amorphous multicomponent oxide with In, Ga and Zn cations in a mole ratio of 2:1:3, Zn atom (bonded to 4 O; 2.27 Å from the defect) at interstitial H (charge +1; as a hydroxyl; nearest metals Zn at 2.3 Å, Zn at 2.5 Å, Zn at 2.5 Å, Zn at 2.6 Å and Ga at 2.8 Å) / r²SCAN (remark: not checked against measurements; a learned potential made the glass; without the cell's charged background, about 0.2 eV higher per unit of positive charge; with the core hole its sign may differ) / initial-state Zn 1s core-level binding energy shift relative to the Zn average in the defect-free film 0.30 eV / initial-state zinc 1s core-electron binding energy minus that of the same atom without the defect 0.09 eV
amorphous multicomponent oxide with In, Ga and Zn cations in a mole ratio of 5:1:6, Zn atom (bonded to 4 O; 2.53 Å from the defect) at interstitial H (charge +1; as a hydroxyl; nearest metals In at 2.4 Å, Zn at 2.5 Å, In at 2.6 Å, In at 2.7 Å and In at 3.0 Å) / r²SCAN (remark: not checked against measurements; a learned potential made the glass; without the cell's charged background, about 0.2 eV higher per unit of positive charge; with the core hole its sign may differ) / initial-state Zn 1s core-level binding energy shift relative to the Zn average in the defect-free film -0.05 eV / initial-state zinc 1s core-electron binding energy minus that of the same atom without the defect 0.08 eV
amorphous In-Zn oxide (In:Zn = 1:5), Zn atom (bonded to 4 O; 3.40 Å from the defect) at an O vacancy (charge +2; the missing O was bonded to 2 In and 2 Zn; nearest metals In at 2.4 Å, In at 2.5 Å, Zn at 2.6 Å, Zn at 2.6 Å and Zn at 3.4 Å) / r²SCAN (remark: not checked against measurements; a learned potential made the glass; without the cell's charged background, about 0.2 eV higher per unit of positive charge; with the core hole its sign may differ) / initial-state Zn 1s core-level binding energy shift relative to the Zn average in the defect-free film 0.04 eV / initial-state zinc 1s core-electron binding energy minus that of the same atom without the defect -0.05 eV
amorphous InZnO_x (In/Zn = 2/1), Zn atom (bonded to 4 O; 2.42 Å from the defect) at two interstitial H from a split H2 (charge 0; as one H on metal and a hydroxyl; the metals nearest to either H are Zn at 1.6 Å, Zn at 2.4 Å, In at 2.5 Å, Zn at 2.6 Å and In at 2.7 Å) / r²SCAN (remark: not checked against measurements; a learned potential made the glass; with the core hole its sign may differ) / initial-state Zn 1s core-level binding energy shift relative to the Zn average in the defect-free film 0.28 eV / initial-state zinc 1s core-electron binding energy minus that of the same atom without the defect 0.02 eV
amorphous InZnO_x (In/Zn = 1/1), Zn atom (bonded to 4 O; 3.69 Å from the defect) at an O vacancy (charge 0; the missing O was bonded to 1 In and 2 Zn; nearest metals In at 1.2 Å, Zn at 1.8 Å, Zn at 1.8 Å, In at 3.4 Å and Zn at 3.5 Å) / r²SCAN (remark: not checked against measurements; a learned potential made the glass; with the core hole its sign may differ) / initial-state Zn 1s core-level binding energy shift relative to the Zn average in the defect-free film -0.13 eV / initial-state zinc 1s core-electron binding energy minus that of the same atom without the defect -0.07 eV
amorphous Ga-Zn oxide (Ga:Zn = 2:1), Zn atom (with a share of the trapped electrons; neighbours O at 1.99, 2.10 and 2.35 Å; nearest metal Ga at 2.37 Å; 3.24 Å from the defect) at an O vacancy holding one H (charge -1; as H on metal; the missing O was bonded to 2 Ga and 2 Zn; nearest metals Ga at 1.6 Å, Ga at 2.1 Å, Zn at 2.4 Å, Zn at 3.3 Å and Zn at 3.4 Å) / r²SCAN (remark: not checked against measurements; a learned potential made the glass; metals trap two of the electrons; includes a lasting rearrangement of the glass; without the cell's charged background, about 0.2 eV higher per unit of positive charge; with the core hole its sign may differ) / initial-state Zn 1s core-level binding energy shift relative to the Zn average in the defect-free film 0.72 eV / initial-state zinc 1s core-electron binding energy minus that of the same atom without the defect 0.36 eV
amorphous multicomponent oxide with In, Ga and Zn cations in a mole ratio of 1:3:6, Zn atom (bonded to 4 O; to 5 O without the defect; 2.55 Å from the defect) at an O vacancy (charge +2; the missing O was bonded to 1 Ga and 3 Zn; nearest metals Zn at 2.3 Å, Zn at 2.5 Å, Zn at 2.6 Å, Ga at 2.8 Å and Zn at 3.2 Å) / r²SCAN (remark: not checked against measurements; a learned potential made the glass; includes a lasting rearrangement of the glass; without the cell's charged background, about 0.2 eV higher per unit of positive charge; with the core hole its sign may differ) / initial-state Zn 1s core-level binding energy shift relative to the Zn average in the defect-free film 0.37 eV / initial-state zinc 1s core-electron binding energy minus that of the same atom without the defect 0.46 eV
amorphous GaZnO_x (Ga/Zn = 1/1), Zn atom (bonded to 4 O; 3.23 Å from the defect) at an O vacancy (charge 0; the missing O was bonded to 2 Ga and 1 Zn; nearest metals Ga at 1.4 Å, Zn at 1.8 Å, Ga at 2.0 Å, Zn at 3.1 Å and Zn at 3.2 Å) / r²SCAN (remark: not checked against measurements; a learned potential made the glass; with the core hole its sign may differ) / initial-state Zn 1s core-level binding energy shift relative to the Zn average in the defect-free film 0.30 eV / initial-state zinc 1s core-electron binding energy minus that of the same atom without the defect 0.40 eV
amorphous GaZnO_x (Ga/Zn = 1/5), Zn atom (neighbours O at 1.86, 1.94, 2.19 and 2.26 Å; nearest metal Zn at 2.84 Å; 2.59 Å from the defect) at interstitial H (charge +1; as a hydroxyl; nearest metals Zn at 2.5 Å, Ga at 2.5 Å, Zn at 2.5 Å, Zn at 2.6 Å and Zn at 2.7 Å) / r²SCAN (remark: not checked against measurements; a learned potential made the glass; without the cell's charged background, about 0.2 eV higher per unit of positive charge; with the core hole its sign may differ) / initial-state Zn 1s core-level binding energy shift relative to the Zn average in the defect-free film 0.69 eV / initial-state zinc 1s core-electron binding energy minus that of the same atom without the defect 0.73 eV
amorphous GaZnO_x (Ga/Zn = 1/2), Zn atom (bonded to 4 O; 3.09 Å from the defect) at interstitial H (charge -1; as H on metal; nearest metals Ga at 1.6 Å, Zn at 2.9 Å, Zn at 3.1 Å, Ga at 3.2 Å and Zn at 3.4 Å) / r²SCAN (remark: not checked against measurements; a learned potential made the glass; usually not the lowest form at this charge; without the cell's charged background, about 0.2 eV higher per unit of positive charge; with the core hole its sign may differ) / initial-state Zn 1s core-level binding energy shift relative to the Zn average in the defect-free film -0.08 eV / initial-state zinc 1s core-electron binding energy minus that of the same atom without the defect 0.03 eV
a-InGaZnO4 (cooling rate 3 K/ps), Zn atom (bonded to 4 O; 3.30 Å from the defect) at an O vacancy holding two H (charge 0; as two H on metals; the missing O was bonded to 2 In and 2 Zn; nearest metals In at 2.0 Å, Zn at 2.0 Å, Zn at 2.2 Å, In at 2.7 Å and Ga at 3.3 Å) / r²SCAN (remark: not checked against measurements; a learned potential made the glass; with the core hole its sign may differ) / initial-state Zn 1s core-level binding energy shift relative to the Zn average in the defect-free film -0.09 eV / initial-state zinc 1s core-electron binding energy minus that of the same atom without the defect -0.03 eV